Calculated properties

We ran r2SCAN+rVV10 on a Ti atom (in I3Ti; bonded to 3 I, and to 2 O of the surface) of the adsorbed product of the step O-H* + TiI4 → O-TiI3* + HI on surface-hydroxylated anatase TiO2(001) (4.7 OH_t/nm²) (coverage 0.78 per nm²) (remark: the real surface's full reconstruction is left out; the product may have lower forms) and found that its smallest bonded Ti–I distance is 2.55 Å, its longest Ti–I bond is 2.68 Å, its distance from Ti to the nearest surface O atom is 1.82 Å, its maximum bond length r_max(Ti–O_surf) is 2.08 Å and its height above the topmost non-hydrogen atom of the adsorbate-free surface is 1.3 Å.